Y substituting for Ca in CsCaH3 (R-3m) (under -1% of biaxial strain in the (111) plane (on the ordered crystal's own axes), 1 in 7) was studied in PBEsol (remark: doubtful: it includes the strain energy of another functional's geometry), where its ΔE_sub equals 0.26 eV.
Hg_In in rhombohedral ordered In0.25Al0.75As0.25Sb0.75 (R3m, rhombohedral) (1 out of 4) was studied in vdW-DF2 (remark: doubtful: it includes the strain energy of another functional's geometry), where its ΔE_sub equals 0.62 eV.
Sn_Sb (next to 2 Al and 2 Ga) in monoclinic ordered Ga0.75Al0.25P0.5Sb0.5 (Cm, monoclinic) (1 out of 8) was studied in PBEsol+D3(BJ) (remark: doubtful: it includes the strain energy of another functional's geometry), where its ΔE_sub equals 0.69 eV.
Zn_Al (next to 2 N) in orthorhombic Al2In2N3P (Pmm2, orthorhombic) (1 out of 8) was studied in r2SCAN (remark: doubtful: it includes the strain energy of another functional's geometry), where its ΔE_sub equals 1.36 eV.
Be_B in rhombohedral Al2InBSb4 (R3m, rhombohedral) (1 out of 4) was studied in PET-MAD-S 1.6 (machine-learned potential), where its ΔE_sub equals -1.47 eV.
Ti_Y in hexagonal Ru3YB2 (P6/mmm, hexagonal) (1 out of 6) was studied in PBEsol, where its ΔE_sub equals 0.78 eV.
W_Nb in rhombohedral ordered LiTa0.5Nb0.5O3 (R-3, rhombohedral) (1 out of 4) was studied in PBE (remark: doubtful), where its ΔE_sub equals 2.48 eV.
Al substituting for Fe (3-fold site) in ScBiFe2O6 (R3) (1 in 8) was studied in PBE (remark: doubtful), where its ΔE_sub equals -3.96 eV.
Ge substituting for Al in Al2SbAs (P-4m2) (1 in 16) was studied in PBE+D3(BJ), where its ΔE_sub equals 1.28 eV.
Within SevenNet-l3i5 (machine-learned potential), As_O (site 3 of 3) in orthorhombic ordered Sn0.75Ge0.25O2 (Immm, orthorhombic) (1 out of 16) is found to have a ΔE_sub of 5.56 eV.
Within PBE, Zn substituting for Ga in In2GaSbAs2 (P3m1) (1 in 4) is found to have a ΔE_sub of 0.53 eV.
Ba substituting for Rb in RbMo3Te3 (P63/m) (1 in 4) was studied in PET-OMat-S (machine-learned potential), where its ΔE_sub equals -0.88 eV.